Calculated properties

adsorbed ruthenocene on an adsorbate-free RuAl(110) surface, undissociated, 1.00 molecules/nm² by r2SCAN+rVV10 (remark: partly dissociated, with a bond stretched by over 18%; at best metastable, as a reacted form is lower in r2SCAN+rVV10) -> minimum Ru_ads–Ru_surf bond length 2.44 Å, length of the shortest adsorbate-to-surface Ru-Al bond 2.55 Å, length of the shortest adsorbate-to-surface C-Ru bond 2.15 Å, length of the shortest adsorbate-to-surface C-Al bond 2.19 Å, largest adsorption-induced change in Ru-C bond length 2.203 Å, largest C-C bond length change upon adsorption 0.125 Å